Simulation summary

hybrid DFT (HSE06) run on ordered Rb1.5KLi0.5Bi (space group R-3m) finished: enthalpy of formation = -0.44 eV/atom